First-principles data

r2SCAN gives Zn3Mg5 [Cmmm] an interband contribution to ε_2 at 3 eV of 5.2 and an interband contribution to ε_2 at 5 eV of 0.95.